First-principles data

LuNbSe4 [C2/c] by rev-vdW-DF2 => density of electronic states g(E) within roughly 0.4 eV on either side of the Fermi level 0.173 states/eV per atom
ordered Cu$_5$Sn$_{0.5}$Ge$_{0.5}$ [C2/m, no. 12], at 6 GPa by PBEsol => density of electronic states g(E) within roughly 0.4 eV on either side of the Fermi level 0.284 states/eV per atom
PtPdNi$_4$ intermetallic [F-43m, no. 216] by r2SCAN => density of electronic states g(E) within roughly 0.4 eV on either side of the Fermi level 1.346 states/eV per atom, degree of spin polarisation around E$_F$ -75.59 %, largest single-site spin moment (m$_{max}$) 0.796 μB
Ba$_2$Pd$_2$Si$_3$Ge$_3$ [C2, no. 5] by HISS => density of electronic states g(E) within roughly 0.4 eV on either side of the Fermi level 0.284 states/eV per atom, mixing energy relative to BaPdSi$_3$ and BaPdGe$_3$ in the I4mm structure 8.392 meV/atom
W2RuCuAl8 [P312] by LDA => density of electronic states g(E) within roughly 0.4 eV on either side of the Fermi level 0.604 states/eV per atom
CoRhIn$_2$O$_8$ (cobalt rhodium indium oxide) [P-1, no. 2] by r2SCAN => density of electronic states g(E) within roughly 0.4 eV on either side of the Fermi level 0.390 states/eV per atom, degree of spin polarisation around E$_F$ -55.77 %, highest zone-center phonon frequency of the computed cell 696.9 cm^-1, largest single-site spin moment (m$_{max}$) 1.033 μB, mixing energy relative to RhInO$_4$ and CoInO$_4$ in the P21/c structure -4.321 meV/atom
TaPt intermetallic [P4/mmm, no. 123] by TM => density of electronic states g(E) within roughly 0.4 eV on either side of the Fermi level 0.572 states/eV per atom
Co$_3$CuAl$_2$ intermetallic [P4mm, no. 99] by PBEsol => density of electronic states g(E) within roughly 0.4 eV on either side of the Fermi level 0.828 states/eV per atom, degree of spin polarisation around E$_F$ -33.98 %, largest single-site spin moment (m$_{max}$) 1.399 μB
Lu$_3$S$_4$ (lutetium sulfide) [C2/m, no. 12] by HSE12s => density of electronic states g(E) within roughly 0.4 eV on either side of the Fermi level 0.204 states/eV per atom
AISe (AgInSe$_2$) [C2/m, no. 12] by optB88-vdW => density of electronic states g(E) within roughly 0.4 eV on either side of the Fermi level 0.366 states/eV per atom
GaAl$_7$N$_4$As$_4$ [R3m, no. 160] by HSE06 => density of electronic states g(E) within roughly 0.4 eV on either side of the Fermi level 0.056 states/eV per atom
Nb4ZrS9Te [P3m1] by HSE03 => density of electronic states g(E) within roughly 0.4 eV on either side of the Fermi level 0.455 states/eV per atom
Au$_3$Ag intermetallic [Fmmm, no. 69] by WC => density of electronic states g(E) within roughly 0.4 eV on either side of the Fermi level 0.290 states/eV per atom
Sn2Ge3Se6 [C2] by r2SCAN => density of electronic states g(E) within roughly 0.4 eV on either side of the Fermi level 0.301 states/eV per atom, highest zone-center phonon frequency of the computed cell 195.3 cm^-1, mixing energy relative to Sn$_5$Se$_6$ and Ge$_5$Se$_6$ in the C2/m structure -4.651 meV/atom
SrCaRu$_2$P$_2$ (strontium calcium ruthenium phosphide) [Imma, no. 74] by r2SCAN+SOC => density of electronic states g(E) within roughly 0.4 eV on either side of the Fermi level 0.509 states/eV per atom
Pt$_2$SOTe$_2$ [Cm, no. 8] by LDA => density of electronic states g(E) within roughly 0.4 eV on either side of the Fermi level 0.297 states/eV per atom
TaIr$_3$Al$_2$ intermetallic [P4/mmm, no. 123] by SOGGA => density of electronic states g(E) within roughly 0.4 eV on either side of the Fermi level 0.293 states/eV per atom
Au$_2$CuSbSe$_4$ [I-42m, no. 121] by PBEsol => density of electronic states g(E) within roughly 0.4 eV on either side of the Fermi level 0.489 states/eV per atom, G$_{VRH}$ 11.79 GPa, Young's modulus (Voigt–Reuss–Hill average) 33.44 GPa, elastic constant C$_{11}$ 77.72 GPa, elastic constant C$_{12}$ 61.72 GPa, elastic constant C$_{13}$ 63.60 GPa
Cu$_2$Ag$_2$In intermetallic [Cm, no. 8] by SG4 => density of electronic states g(E) within roughly 0.4 eV on either side of the Fermi level 0.278 states/eV per atom, mixing energy relative to Ag$_4$In and Cu$_4$In in the I4/m structure 52.67 meV/atom
Al5InAs6 [P-31m] by LDA => density of electronic states g(E) within roughly 0.4 eV on either side of the Fermi level 0.318 states/eV per atom
γ′-TaCo$_3$ by v2-sregTM => density of electronic states g(E) within roughly 0.4 eV on either side of the Fermi level 0.854 states/eV per atom
FeIr$_3$ intermetallic [P2/m, no. 10] by r2SCAN => density of electronic states g(E) within roughly 0.4 eV on either side of the Fermi level 0.814 states/eV per atom, largest single-site spin moment (m$_{max}$) 3.277 μB
WAlSe$_3$S [Amm2, no. 38] by SOGGA (remark: doubtful: the cells may differ in a second way, such as a distortion that only some of them made, so their differences needn't come from the stated change) => density of electronic states g(E) within roughly 0.4 eV on either side of the Fermi level 0.417 states/eV per atom
BaInZnGa$_2$ intermetallic [F222, no. 22] by HISS => density of electronic states g(E) within roughly 0.4 eV on either side of the Fermi level 0.250 states/eV per atom, highest zone-center phonon frequency of the computed cell 208.7 cm^-1
Ti2SeO [P-62m] by WC => density of electronic states g(E) within roughly 0.4 eV on either side of the Fermi level 0.321 states/eV per atom
Hf$_2$Pd$_3$Ag intermetallic [P4mm, no. 99] by r2SCAN => density of electronic states g(E) within roughly 0.4 eV on either side of the Fermi level 0.379 states/eV per atom
PtGe3Se4Te4 [Cm] by rVV10 => density of electronic states g(E) within roughly 0.4 eV on either side of the Fermi level 0.547 states/eV per atom, G$_{VRH}$ 10.54 GPa, Young's modulus (Voigt–Reuss–Hill average) 28.49 GPa, highest zone-center phonon frequency of the computed cell 186.6 cm^-1, Poisson's ratio (Hill) 0.351, longitudinal wave speed c$_L$ in a polycrystal 2.638 km s⁻¹
TaAu intermetallic [P4/nmm, no. 129], 4 + 4 superlattice by SCAN => density of electronic states g(E) within roughly 0.4 eV on either side of the Fermi level 0.556 states/eV per atom
YLu$_5$Ru$_4$In$_2$ intermetallic [I4/mmm, no. 139] by r2SCAN => density of electronic states g(E) within roughly 0.4 eV on either side of the Fermi level 0.446 states/eV per atom, highest zone-center phonon frequency of the computed cell 196.8 cm^-1, mixing energy relative to Y$_3$Ru$_2$In and Lu$_3$Ru$_2$In in the P4/mmm structure 8.426 meV/atom
Ru$_2$CuAl$_3$ intermetallic [P4/mmm, no. 123] by r2SCAN => density of electronic states g(E) within roughly 0.4 eV on either side of the Fermi level 0.362 states/eV per atom, highest zone-center phonon frequency of the computed cell 401.9 cm^-1
Ti$_8$NbVCo$_2$ intermetallic [I4/mmm, no. 139], +1% biaxial strain in the (001) plane by HSEsol+SOC => density of electronic states g(E) within roughly 0.4 eV on either side of the Fermi level 1.123 states/eV per atom
Sr3YAl8 [P3m1], on the lattice of Ca3YAl8 by HSE06 => density of electronic states g(E) within roughly 0.4 eV on either side of the Fermi level 0.441 states/eV per atom